Calculated properties

| crystal | system | method | remark | log k (base 10, s⁻¹) referenced to the adsorbed state, T = 300 °C | log k (base 10, s⁻¹) referenced to the adsorbed state, T = 400 °C | log k (base 10, s⁻¹) referenced to the adsorbed state, T = 500 °C |
|---|---|---|---|---|---|---|
| clean Ge(001)-2×1 | reaction AlCl3(g) → AlCl2* + Cl* (dissociative adsorption; the two halves go to the two atoms of one dimer) at whichever two nearby dimer atoms give the lowest path (bare Ge and bare Ge), 2.56 nm² cell | transition-state theory on r2SCAN+rVV10 | this method missed its lab check on barriers; the saddle may be that of another motion | 7.9 | 8.7 | 9.2 |